Calculated properties

[r²SCAN] CaMnAsH (P4/nmm) (remark: doubtful: it includes the strain energy of another functional's geometry): formation enthalpy = -0.68 eV atom⁻¹
[GGA-PBEsol] Co2Ti3O8 (C2/m): formation enthalpy = -2.32 eV atom⁻¹
[LAK] intermetallic Mg₅Sc₃ (I4/mmm) (remark: doubtful: it includes the strain energy of another functional's geometry): formation enthalpy = -0.05 eV atom⁻¹
[r²SCAN] indium chromium gallium fluoride (InCrGaF₆) (C2): formation enthalpy = -2.56 eV atom⁻¹
[r²SCAN] RbCaSbBr₆ (P312): formation enthalpy = -1.65 eV atom⁻¹
[r2SCAN+rVV10] intermetallic TaCo₂Al₅ (I4/mmm): formation enthalpy = -0.43 eV atom⁻¹
[GGA-PBEsol] intermetallic HfNi₇ (P6̄m2): formation enthalpy = -0.18 eV atom⁻¹
[HSE] barium lead rhodium germanide (BaPbRhGe₂) (I4mm): formation enthalpy = -0.54 eV atom⁻¹
[r²SCAN] Mg3HgZn2S6 (P1), P1 order with 47% unlike pairs (remark: doubtful: it includes the strain energy of another functional's geometry): formation enthalpy = -1.17 eV atom⁻¹
[r2SCAN+D3(BJ)] As₈SeS₅ (C2/m): formation enthalpy = -0.07 eV atom⁻¹
[LDA] calcium cadmium oxide (CaCd₂O₃) (Cmmm) (remark: doubtful: it includes the strain energy of another functional's geometry): formation enthalpy = -1.54 eV atom⁻¹
[GGA-PBEsol] intermetallic Ti₅CrMn₆ (Immm): formation enthalpy = -0.27 eV atom⁻¹